With HSE06 hybrid DFT, we obtain for orthorhombic Ba3SrSSe3 in Pmmm (remark: doubtful: it includes the strain energy of another functional's geometry) a mixing energy relative to Ba4SSe3 and Sr4SSe3 in the Pmmm structure of 9.761 meV/atom.